According to DFT (r2SCAN), Ti$_{3}$Zr$_{3}$P$_{2}$S$_{4}$ (space group #156) (remark: the magnetic order is undecided) has a magnetic moment of 0.14 μB per atom.
At the r2SCAN+U level, the rubidium mercury nickel fluoride Rb$_{2}$HgNiF$_{6}$ (space group #225) shows a magnetic moment of 0.00 μB per atom.
At the DFT (r2SCAN) level, the lithium lead bromide LiPbBr$_{3}$ (space group #161) shows a magnetic moment of 0.00 μB per atom.
According to DFT (r2SCAN), Mo2O8RbV (space group P-3m1) (remark: the magnetic order is undecided) has a magnetic moment of 0.17 μB per atom.
At the hybrid DFT (HSE06) level, KCs$_{2}$AsF$_{6}$ (space group #225) shows a magnetic moment of 0.00 μB per atom.
At the DFT (r2SCAN) level, the iron platinum carbide Fe$_{3}$PtC (space group #221) shows a magnetic moment of 1.75 μB per atom.
According to r2SCAN+rVV10, Eu3IF5 (space group P-6m2) has a magnetic moment of 2.33 μB per atom.
At the DFT (r2SCAN) level, SbCl$_{2}$F$_{3}$ (space group #8) shows a magnetic moment of 0.00 μB per atom.
According to r2SCAN+rVV10, metatelluric acid (space group #7) has a magnetic moment of 0.00 μB per atom.
According to DFT (r2SCAN), barium dihydroxide (space group #62) has a magnetic moment of 0.00 μB per atom.
According to DFT (r2SCAN), the lutetium ruthenium oxide LuRuO$_{4}$ (space group #15) has a magnetic moment of 0.00 μB per atom.
According to DFT (r2SCAN), the manganese iron boride Mn$_{2}$Fe$_{2}$B (space group #57) (remark: the magnetic order is undecided) has a magnetic moment of 0.00 μB per atom.
According to HSEsol, the lithium bismuth bromide LiBi$_{4}$Br$_{5}$ (space group #8) has a magnetic moment of 0.00 μB per atom.
According to DFT (r2SCAN), K3ReH6 (space group Fm-3m) has a magnetic moment of 0.00 μB per atom.
According to DFT (PBE), the cerium osmium silicide CeOsSi$_{2}$ (space group #71) has a magnetic moment of 0.05 μB per atom.
According to DFT (r2SCAN), the Ca-La-Pb compound Ca$_{2}$LaPb (space group #123) has a magnetic moment of 0.11 μB per atom.